DFT results

| Formula | System | Functional | Remark | Core-level O 1s binding energy (from the vacuum level of the adsorbate-free surface, calibrated to one measured line) [eV] | Core-level O 1s binding-energy shift (relative to the substrate's own line) [eV] | Initial-state part of the O 1s shift (relative to the substrate's own line) [eV] | Final-state (screening) part of the O 1s shift (relative to the substrate's own line) [eV] |
|---|---|---|---|---|---|---|---|
| a-SiO2 (4.1 Si-CH3/nm²) | surface O atom (bonded to 2 Si; 2.8 Å below the adsorbate-free surface's top heavy atom) beside reacted Cl2 (split into CH3Cl (with CH3 from the slab, with no bond to the surface) and Cl (on Si)), coverage 0.69 per nm² | r2SCAN ΔSCF on r2SCAN+rVV10 geometries | its lab check passed, but had no case like this; one small patch, and a learned potential made the glass; other products may be lower | 537.37 | 0.04 | -0.10 | 0.14 |